DFT results

formula; symmetry; functional; result
KLi2Ba2H5Cl2; No. 139; HSE06; theoretical direct band gap 4.53 eV
Sc2CrMo2O12; Fmm2; HSE06; "theoretical direct band gap 2.90 eV; theoretical SOC-corrected band gap 2.77 eV"
La2SnS5; No. 55; HSE06; "theoretical direct band gap 0.72 eV; theoretical SOC-corrected band gap 0.57 eV"
LiCuAl2S4; No. 7; r2SCANh; "theoretical direct band gap 3.87 eV; ρ_calc 2.75 g cm⁻³; decomposition energy ΔE_d (compound minus competing phases) 7 meV per atom"
Ca2Sb2O5; No. 11; HSE06; "theoretical direct band gap 3.68 eV; theoretical SOC-corrected band gap 3.41 eV"
RaCo2F6; No. 225; HSE06; "theoretical direct band gap 5.08 eV; ρ_calc 5.54 g cm⁻³; decomposition energy ΔE_d (compound minus competing phases) 32 meV per atom"
Na3CaY3O7; No. 146; HSE06; "theoretical direct band gap 5.94 eV; ρ_calc 4.30 g cm⁻³; decomposition energy ΔE_d (compound minus competing phases) 15 meV per atom"
cadmium oxyorthosilicate (Cd3SiO5); No. 129; HSE06; "theoretical direct band gap 2.52 eV; theoretical SOC-corrected band gap 2.51 eV"